Computed values

Calculations on bis(1-dimethylamino-2-propoxo)nickel adsorbed on a full inhibitor layer of (dimethylamino)trimethylsilane (bound by SiMe3(NMe2) + H* → SiC3H9* + C2H7N; 2.8 per nm²), less one molecule per cell, on amorphous SiO2 with 4.1×10¹⁴ OH/cm² (supercell area of 1.45 nm²) with ωB97M-V//r2SCAN+rVV10 (remark: not checked against measurements; one patch of a glass that a learned potential made; the slab has a lower form) yield a molecular adsorption energy (negative if bound) of -1.06 eV.

Calculations on the reaction O-[C6H11]* + MoO2Cl2 → O-MoOCl2(O[C6H11])* at a full inhibitor layer of 3-hexyne (bound by hexyne + H* → C6H11*; 2.5 per nm²), less one molecule per cell, on amorphous HfO2 with 6.7×10¹⁴ OH/cm² (supercell area of 1.19 nm²) with optB88-vdW//r2SCAN+rVV10 (remark: not checked against measurements; from a constrained structure, not a true saddle; one patch of a glass that a learned potential made) yield a transition-state energy (relative to the separated reactants) of 0.56 eV and an activation barrier (from the adsorbed state) of 1.60 eV.

Calculations on the reaction Ge-H* + Si3H8 → Ge-SiH2(SiH3)* + SiH4 on Si0.5Ge0.5(100)-(2×1), with one H on each dimer atom (1.22 nm² cell, gas at 10 Pa) with transition-state theory on ωB97M-V//r2SCAN+rVV10 (remark: r2SCAN+rVV10 missed its lab check on sticking probabilities; one random arrangement of the alloy; with estimated vibrations) yield a log10 of the rate constant of the reaction from the adsorbed state in s⁻¹ (250 °C) of -9.9.

Calculations on the reaction O-H* + Mo(NMe2)4 → O-Mo(NMe2)3* + HNMe2 (Mo(NMe2)4 = tetrakis(dimethylamido)molybdenum) on disordered RuO2 layer on Ru(0001), with 3.8 OH per nm² (a model of ruthenium's native oxide) (supercell area of 1.57 nm²) with rev-vdW-DF2//r2SCAN+rVV10 (remark: not checked against measurements; its electronic state is in doubt; one patch of a glass that a learned potential made) yield a reaction energy (from the separated reactants to the adsorbed products) of -3.57 eV, a reaction energy (from the separated reactants to the separated products) of -3.14 eV, a reaction energy (from the separated reactants to the separated products, with the surface annealed) of -3.43 eV and a desorption energy of the gaseous product of 0.43 eV.

With transition-state theory on rev-vdW-DF2//r2SCAN+rVV10, we obtain for the reaction [C7H8N]* + MoO2Cl2 → Cl* + [C7H8N]MoO2Cl at a full inhibitor layer of p-toluidine (bound by toluidine → C7H8N* + ½ H2; 5.6 per nm²), less one molecule per cell, on TiN (100), bare (cell footprint 1.78 nm², gas pressure set to 10 Pa) (remark: not checked against measurements; from a constrained structure, not a true saddle; in the adsorbed product the ligand only bridges to the surface; the top may be a constrained point on the way into the layer; with estimated vibrations) a log10 of the net rate per site in s⁻¹, ignoring competing reactions (250 °C) of -17.1, a log10 of the net rate per site in s⁻¹, ignoring competing reactions (400 °C) of -13.7 and a log10 of the net rate per site in s⁻¹, ignoring competing reactions (550 °C) of -11.5.

Calculations on the reaction Si(OH)(OtBu)3 → Si(OH)(OtBu)2* + OtBu* (Si(OH)(OtBu)3 = tris(tert-butoxy)(hydroxy)silane) at a full inhibitor layer of (dimethylamino)trimethylsilane (bound by SiMe3(NMe2) → SiC5H14N* + ½ H2; 2.0 per nm²) on bare Mo(110) slab (cell footprint 1.54 nm², gas pressure set to 10 Pa) with transition-state theory on r2SCAN+rVV10 (remark: not checked against measurements; a higher saddle may lie on the way; from a constrained structure, not a true saddle; the inhibitors move aside, over an unknown barrier; with estimated vibrations) yield a log10 of the prefactor of the reaction from the adsorbed state in s⁻¹ (250 °C) of 11.8 and a log10 of the rate constant of the reaction from the adsorbed state in s⁻¹ (250 °C) of -22.2.

With r2SCAN+rVV10, we obtain for the reaction HfCp2Me2 → C12H15Hf* + H* (by C-H scission; HfCp2Me2 = bis(cyclopentadienyl)dimethylhafnium) at a full inhibitor layer of acetylacetone (enol) (bound by Hacac → C5H7O2* + ½ H2; 2.5 per nm²), less one molecule per cell, on bare Ru(0001) slab (supercell area of 1.57 nm²) a Bader charge of the reacting Ru atom at the transition state of 0.07 e, a Bader charge of the reacting C atom at the transition state of -0.27 e and a Bader charge of the reacting H atom at the transition state of -0.02 e.

Calculations on the reaction C5H13O3Si* + H2 → C5H14O3Si + H* at a full inhibitor layer of trimethoxy(propyl)silane (bound by Si(nPr)(OMe)3 + H* → SiC5H13O2* + CH4O; 2.0 per nm²) on native oxide of tungsten, modeled as amorphous WO3 with 4.1 OH per nm² (cell footprint 1.46 nm², gas pressure set to 10 Pa) with transition-state theory on rev-vdW-DF2//r2SCAN+rVV10 (remark: r2SCAN+rVV10 missed its lab check on layers' densities and losses; one patch of a glass that a learned potential made; the adsorbed and transition states count from slightly different forms of the surface; the reference surface relaxed to a lower form) yield a Arrhenius activation energy of the reaction from the adsorbed state (250 °C) of 2.02 eV and a log10 of the rate constant of the reaction from the adsorbed state in s⁻¹ (250 °C) of -9.4.